{"compound": "rhombohedral Zn₂Al₃InO₈", "space_group": "R3̄m, rhombohedral", "method": "HSE", "remark": "doubtful: it includes the strain energy of another functional's geometry", "ΔH_mix relative to ZnAl₂O₄ (Fd3̄m) and ZnIn₂O₄ (Fd3̄m) [meV atom⁻¹]": 50.68}